Simulation summary

According to r2SCAN, MgCo$_{2}$Ga$_{3}$ [Cmcm] has a ΔH$_{f}$ of -0.17 eV/atom.
At the r2SCAN level, Cu3InO6 [Cmmm] shows an electron m* (∥ c) of 1.1 m_e, an electron effective mass along b of 4.3 m_e and an a-axis electron effective mass of 6.2 m_e.
According to r²SCAN+rVV10, InSb$_{2}$Se [Cm] has a DOS(E$_{F}$) (with SOC) of 0.24 per eV per atom.
According to r2SCAN, Sc$_{4}$Ni$_{2}$PdCu [R$\bar{3}$m] has a volume per atom of 16.5 Å³/atom.
At the r2SCAN level, Y$_{4}$InGe$_{3}$ [Pmm2] shows an ω$_{p}$ of 3.42 eV, an rms electron group velocity at E$_{F}$ of 4.58 ×10⁵ m/s, a product of resistivity and mean free path of 19.7 ×10⁻¹⁶ Ω m², a lowest free-carrier plasma energy of 1.90 eV, a maximum plasma frequency of 5.02 eV and a resistivity × MFP along the best axis of 8.99 ×10⁻¹⁶ Ω m².
At the r2SCAN level, CrPd$_{6}$Au [P4/mmm] shows a DOS(E$_{F}$) (with SOC) of 1.24 per eV per atom.
According to r2SCAN, Pt$_{2}$ZnAl$_{2}$ [P$\bar{3}$m1] has an ω$_{p}$ of 6.61 eV, an rms electron group velocity at E$_{F}$ of 9.61 ×10⁵ m/s, a product of resistivity and mean free path of 11.2 ×10⁻¹⁶ Ω m², a lowest free-carrier plasma energy of 5.50 eV, a maximum plasma frequency of 7.09 eV and a resistivity × MFP along the best axis of 9.82 ×10⁻¹⁶ Ω m².
According to r²SCAN+rVV10, TeOF$_{2}$ [P2$_{1}$] has a Te 5s electron count per atom (filled states) of 1.5, a Te 5s-band center vs. VBM (occupied states) of -7.46 eV, a Te 5p electron count per atom (filled states) of 1.6, a Te 5p-band center vs. VBM (occupied states) of -4.23 eV, an O 2p electron count per atom (filled states) of 5.0 and an O 2p-band center vs. VBM (occupied states) of -2.61 eV.